- Fe7Co5NiPt in Amm2: DFT-PBEsol (remark: doubtful: it includes the strain energy of another functional's geometry) energy of mixing from Fe7Co5Ni2 and Fe7Co5Pt2 in the Cmmm structure 3.522 meV/atom